Calculated properties

[TPSS] rutile MgF₂ in P4₂/mnm, #136, relaxed from the Pnnm structure: energy relative to the rutile structure = -0.03 meV/atom
[MACE-MPA-0 (machine-learned potential)] InSn in Pm-3m, #221: formation energy = 0.04 eV per atom
[PBE+U] Cs₂GdAgCl₆ in Fm-3m, #225: formation energy = -2.24 eV per atom
[DFT (PBEsol)] WO₃ in Pm-3m, #221 (remark: without LO-TO splitting): highest zone-center phonon = 563 cm⁻¹
[PET-OMat-S (machine-learned potential)] Si7C3Ge4 in R3m, -1% biaxial strain in the (0001) plane: volume = 16.1 Å³ per atom
[r2SCAN+D3(BJ)-ATM] InAl₂P₂N in P3m1, #156 (remark: doubtful: the cell is unstable against strain in DFT): elastic constant C44 = 39.03 GPa, Poisson's ratio (Hill average) = 0.352, Vickers hardness (empirical estimate) = 4.837 GPa, longitudinal speed of sound in a polycrystal = 6.179 km/s, transverse speed of sound in a polycrystal = 2.952 km/s, elastic Debye temperature = 374.2 K
[MACE-MPA-0 (machine-learned potential)] Ni₂AuAg in Pmm2, #25: formation energy = 0.24 eV per atom
[DFT (PBEsol)] Ni2AuSn in Cmcm, -2.4% biaxial strain in the (001) plane: volume = 13.9 Å³ per atom